First-principles data

| Formula | Case | Method | Remark | Infrared intensity (per cell, field normal to the surface) [km/mol] |
|---|---|---|---|---|
| low-cristobalite SiO2(101) (single-silanol coverage: 4.9 nm⁻²) | band of the rock of CH3 bonded to C (2 modes per cell) at the reacting site after the step O-H* + Ru(EtCp)(dmpd) → O-Ru(EtCp)* + Hdmpd (dmpd = 2,4-dimethylpentadienyl), 1.6 nm² surface cell | PBEsol | not checked against measurements; the product may have lower forms | 4.4 |
| β-Si3N4(0001) with 6.0 NH2 and 6.0 NH per nm² | band of the scissor of NH2 bonded to Si (one mode per cell) at the reacting site after the step N-H* + SiMe3Cl → N-SiMe2Cl* + CH4, 1.5 nm² cell | rev-vdW-DF2 | not checked against measurements; the product may have lower forms | 17 |